First-principles data

Within hybrid DFT (HSE06), interstitial O near the interface of amorphous Al2O3 on amorphous SiO2 (2.7 Å into the amorphous Al2O3 from interface 1, bonded to 1 Al + 1 Si at charge 0, bonded to 3 Al at charge -2) (remark: one site in one model; the defect moves or rebonds away from this site) is found to have a net spin moment (charge state 0) of 0.00 μB, a length of the O atom's shortest bond, to Si (charge state 0) of 1.632 Å and an intrinsic atomic orbital (IAO) charge of the O atom (charge state 0) of -0.91 e.

a single Cl atom on a freestanding 1H-MoS₂ monolayer with one S vacancy in the top surface (incident from below, resting where it lands) was studied in HSE06-D3(BJ) on r2SCAN+rVV10 geometries, where its net spin moment equals 1 μB, its size of the largest atomic moment that opposes the main one (in its PAW sphere) equals 0.29 μB, its size of the largest atomic moment (in its PAW sphere) equals 0.63 μB and its calculated gap between the filled and empty levels at Γ (in a periodic sheet of 80 atoms) equals 1.20 eV.

Within hybrid DFT (HSE06), O interstitial near the Si(001) interface with HfO₂ (0.5 Å into the amorphous HfO2 from interface 1, the upper (001) face of Si against HfO2, bonded to 1 Hf + 2 Si at charge 0, bonded to 1 Hf + 1 Si at charge -2) (remark: one site in one model; its rebonding leaves an atom further out short of a bond) is found to have a net spin moment (charge state -1) of 1 μB, a length of the O atom's shortest bond, to Si (charge state -1) of 1.628 Å, an intrinsic atomic orbital (IAO) charge of the O atom (charge state -1) of -0.94 e and a largest Hirshfeld spin of one atom, on Si (charge state -1) of 0.40 μB.

Within hybrid DFT (HSE06), interstitial O near the interfaces of the Si(001)/SiO₂/ZrO₂ stack (1.5 Å into the amorphous SiO2 from interface 3, the second interface of SiO2 with ZrO2, bonded to 1 O + 1 Si at charge 0, bonded to 2 Si at charge -2) (remark: one site in one model) is found to have a net spin moment (charge state 0) of 0.00 μB, a length of the O atom's shortest bond, to O (charge state 0) of 1.446 Å and an intrinsic atomic orbital (IAO) charge of the O atom (charge state 0) of -0.46 e.

Within hybrid DFT (HSE06), interstitial O near the interface of Al2O3 on cation-terminated In0.5Ga0.5As(001) (0.8 Å into the In0.5Ga0.5As from interface 2, the lower cation-terminated (001) face of In0.5Ga0.5As against Al2O3, bonded to 1 As + 1 In at charge 0, bonded to 1 Ga + 2 In at charge -2) (remark: one site in one model) is found to have a net spin moment (charge state 0) of 0.00 μB, a length of the O atom's shortest bond, to As (charge state 0) of 1.746 Å and an intrinsic atomic orbital (IAO) charge of the O atom (charge state 0) of -0.82 e.

an O vacancy with added N near the interface of amorphous SiO2 on amorphous InGaZnO4 (2.2 Å into the amorphous InGaZnO4 from interface 1) was studied in hybrid DFT (HSE06) (remark: one site in one model; the passivant doesn't stay bonded at the defect), where its net spin moment (charge state +5) equals 0.00 μB, its length of the N atom's shortest bond, to O (charge state +5) equals 1.166 Å and its intrinsic atomic orbital (IAO) charge of the N atom (charge state +5) equals 0.36 e.

Within HSE06-D3(BJ) on r2SCAN+rVV10 geometries, a single F atom on a freestanding 1H-MoS₂ monolayer with one S vacancy in the top surface (from-above landing site) is found to have a net spin moment of 1 μB and a calculated gap between the filled and empty levels at Γ (in a periodic sheet of 80 atoms) of 1.41 eV.

Within hybrid DFT (HSE06), interstitial O near the interface of amorphous Al2O3 on amorphous InGaZnO4 (0.5 Å into the amorphous InGaZnO4 from interface 2, bonded to 1 O + 1 Zn at charge +2, bonded to 1 Al + 2 In + 1 Zn at charge -2) (remark: one site in one model; its depth differs with its charge) is found to have a net spin moment (charge state -2) of 0.00 μB, a length of the O atom's shortest bond, to Al (charge state -2) of 1.900 Å and an intrinsic atomic orbital (IAO) charge of the O atom (charge state -2) of -0.98 e.